Computed values

compound  space group  theory  mean density of states in a window of roughly ±0.4 eV centred on E_F [states/eV per atom]
triclinic AgO4S  No. 2  WC  0.334